DFT results

A Lu_Sr center in distrontium stannate (Cmce) (substitution level 1/8) was studied in r2SCAN, where its lattice constant a equals 5.791 Å, its lattice constant b equals 12.51 Å, its lattice constant c equals 5.820 Å, its mean distance from the doped site to its 8 nearest neighbours equals 2.563 Å and its change in volume per atom equals 1.261 %.
A Sb_S center (site 2 of 6) in zirconium tin platinum sulfide ZrSnPtS6 (P3m1) (substitution level 1/24) was studied in r²SCAN+D3(BJ), where its lattice constant a equals 3.626 Å, its lattice constant c equals 17.16 Å, its mean distance from the doped site to its 3 nearest neighbours equals 2.891 Å and its change in volume per atom equals 1.585 %.
Within PBEsol, Mg2RhCoSb2 (C2/c) is found to have a lattice constant a of 8.459 Å, a lattice constant b of 12.39 Å and a lattice constant c of 5.957 Å.
A Sb_Se center in MgPb2S2Se (I4/mmm) (substitution level 1/5) was studied in r2SCAN, where its lattice constant a equals 4.153 Å, its lattice constant c equals 17.45 Å, its mean distance from the doped site to its 6 nearest neighbours equals 2.975 Å and its change in volume per atom equals 0.632 %.
Within r2SCAN, In3Ga3P5As (Pm) is found to have a lattice constant a of 6.996 Å, a lattice constant b of 4.034 Å and a lattice constant c of 9.933 Å.
Within r2SCAN, Ir substituting for Cu in L12 AuCu3 (Pm-3m) (1 in 24) is found to have a lattice constant a of 3.745 Å, a mean distance from the doped site to its 12 nearest neighbours of 2.668 Å and a change in volume per atom of 0.680 %.
Within r2SCAN, the Cs-Na-Bi compound CsNa2Bi (R-3m) is found to have a lattice constant a of 5.457 Å and a lattice constant c of 19.16 Å.
Within PBEsol, CuCo6Pd (Amm2) is found to have a lattice constant a of 4.054 Å, a lattice constant b of 5.043 Å, a lattice constant c of 8.708 Å, a density of 9.767 g/cm³, a mean distance to the nearest neighbour of 2.458 Å and a mean distance from Cu to its 12 nearest neighbours of 2.511 Å.
Substitutional Bi on the Al site (site 2 of 3) in orthorhombic MnAl6 (Cmcm, No. 63) (1 in 24) was studied in r2SCAN, where its lattice constant a equals 7.511 Å, its lattice constant b equals 6.518 Å, its lattice constant c equals 8.847 Å, its mean distance from the doped site to its 11 nearest neighbours equals 2.925 Å and its change in volume per atom equals 3.520 %.
Within r2SCAN, the Au-In-Sn compound Au3In5Sn (P3m1) is found to have a lattice constant a of 4.699 Å and a lattice constant c of 11.27 Å.
A Sb_Co center in cobalt aluminum silicide Co2AlSi2 (P-3m1) (substitution level 1/12) was studied in r2SCAN, where its lattice constant a equals 3.981 Å, its lattice constant c equals 4.630 Å, its mean distance from the doped site to its 11 nearest neighbours equals 2.703 Å and its change in volume per atom equals 5.584 %.
the Mo-Co-Cu compound MoCo2Cu (I4/mmm) was studied in r2SCAN, where its lattice constant a equals 3.696 Å, its lattice constant c equals 6.804 Å, its density equals 9.909 g/cm³, its mean distance to the nearest neighbour equals 2.512 Å and its mean distance from Co to its 12 nearest neighbours equals 2.546 Å.
Ag substituting for Mg in AlB2-type MgB2 (P6/mmm) (1 in 24) was studied in r2SCAN, where its lattice constant a equals 3.071 Å, its lattice constant c equals 3.516 Å, its mean distance from the doped site to its 12 nearest neighbours equals 2.534 Å and its change in volume per atom equals 0.308 %.
Within r2SCAN, ZnV2O6 (Amm2) is found to have a lattice constant a of 5.144 Å, a lattice constant b of 5.378 Å and a lattice constant c of 9.646 Å.
A Ga_Nb center in niobium(II) oxide (Pm-3m) (substitution level 1/12) was studied in r2SCAN, where its lattice constant a equals 4.220 Å, its mean distance from the doped site to its 4 nearest neighbours equals 2.209 Å and its change in volume per atom equals 0.205 %.
Within r2SCAN, Sb substituting for Pb (site 7 of 7) in Pb7S4Se3 (Cm) (1 in 21) is found to have a lattice constant a of 7.392 Å, a lattice constant b of 4.305 Å, a lattice constant c of 24.71 Å, a mean distance from the doped site to its 6 nearest neighbours of 2.901 Å and a change in volume per atom of 0.466 %.
Within HSE06, the yttrium cobalt iodide Y7CoI12 (R-3) is found to have a lattice constant a of 15.54 Å and a lattice constant c of 10.89 Å.
Within HSE06, an Al_B center in BCa3O3Sb (P6_3/mmc) (substitution level 1/6) is found to have a lattice constant a of 5.210 Å, a lattice constant c of 12.77 Å, a mean distance from the doped site to its 3 nearest neighbours of 1.672 Å and a change in volume per atom of 2.561 %.
A Cu_Zn center (site 3 of 5) in Be5S8Te2Zn5 (Cm) (substitution level 1/10) was studied in r2SCAN, where its lattice constant a equals 27.11 Å, its lattice constant b equals 3.627 Å, its lattice constant c equals 7.518 Å, its mean distance from the doped site to its 4 nearest neighbours equals 2.281 Å and its change in volume per atom equals -1.028 %.
the Sr-Au compound Sr2Au (Pnnm) was studied in r2SCAN, where its lattice constant a equals 7.256 Å, its lattice constant b equals 7.557 Å and its lattice constant c equals 4.553 Å.
Within PBEsol, a film, in (001) orientation, of Ti-Ni compound Ti3Ni (≈8-Å-thick layer) is found to have a lattice constant a of 6.358 Å, a lattice constant b of 9.144 Å, a mean distance to the nearest neighbour of 2.444 Å and a height between the outermost atoms of 6.132 Å.
the Co-Fe compound Co2Fe (I4/mcm) was studied in PBEsol, where its lattice constant a equals 5.484 Å, its lattice constant c equals 4.381 Å, its density equals 8.756 g/cm³, its mean distance to the nearest neighbour equals 2.250 Å and its shortest distance between two atoms equals 2.191 Å.
Within PBEsol, a film, in (110) orientation, of La-Au-Zn compound La3AuZn2 (≈8-Å-thick layer) is found to have a lattice constant a of 5.262 Å, a lattice constant b of 10.97 Å, a mean distance to the nearest neighbour of 3.106 Å and a height between the outermost atoms of 5.183 Å.
the Pt-Pd-Zn compound Pt3Pd3Zn (P6_3/m) was studied in r2SCAN, where its lattice constant a equals 7.251 Å and its lattice constant c equals 4.590 Å.